{"compound": "surface-fluorinated (-111)-oriented monoclinic HfO2 (fluorine areal density 18.3 nm⁻²)", "system": "C atom (bonded to 2 H, N and C; C-N 1.48 Å, C-C 1.52 Å) of intact adsorbed Hf(NEtMe)4, adsorption density 0.76 nm⁻²", "method": "r2SCAN ΔSCF on r2SCAN+rVV10 geometries", "remark": "its lab check passed, but had no case like this; the surface is metastable, as it has a lower form; a bond of the surface opens", "C 1s core-level binding energy (CLBE, from the surface's pre-adsorption vacuum level, aligned to one measured peak) [eV]": 292.42}
{"compound": "Al2O3 (amorphous, 7.2 surface OH per nm²)", "system": "C atom (in a molecule with no bond to the surface; bonded to 3 C and Ru; one of 3 alike) of intact adsorbed (2,4-dimethylpentadienyl)(ethylcyclopentadienyl)ruthenium, adsorption density 0.90 nm⁻²", "method": "r2SCAN ΔSCF on r2SCAN+rVV10 geometries", "remark": "its lab check passed, but had no case like this; one small patch, and a learned potential made the glass; the surface is metastable, as it has a lower form", "C 1s core-level binding energy (CLBE, from the surface's pre-adsorption vacuum level, aligned to one measured peak) [eV]": 289.88}